First-principles data

In6PSbTe4 [C2/m] was studied in GGA-PBEsol, where its calculated density equals 6.886 g/cc, its nearest-neighbor distance averaged over all atoms equals 2.912 Å, its lattice constant a equals 22.15 Å, its cell length b equals 4.224 Å, its cell parameter along the c axis equals 7.376 Å and its conventional unit cell angle β equals 109.1 °.